According to LAK ΔSCF on r2SCAN geometries, a Ga atom (neighbours O at 1.81, 1.82, 1.88 and 1.90 Å; nearest metal Zn at 3.01 Å; 2.41 Å from the defect) at interstitial H (charge +1; as a hydroxyl; nearest metals Ga at 2.4 Å, Zn at 2.7 Å, Zn at 2.9 Å, Zn at 2.9 Å and Ga at 3.1 Å) in amorphous InGaZnO4 with a low mass density of 5.24 g cm⁻³ (remark: not checked against measurements; a learned potential made the glass; without the cell's charged background, about 0.2 eV higher per unit of positive charge) has a core-level Ga 2p binding-energy shift (relative to its element's mean in the defect-free film) of 0.18 eV.